Calculated properties

| crystal | space group | functional | W–neighbour distance averaged over the 8 closest atoms [Å] | Mo–neighbour distance averaged over the 8 closest atoms [Å] |
|---|---|---|---|---|
| TaNb2Mo7W | Cm | r2SCAN | 2.756 | 2.756 |